First-principles data

Q: What does r²SCAN give for Li2GaInO4 (space group C2/m, no. 12)?
A: The ΔE_f is -2.03 eV/atom.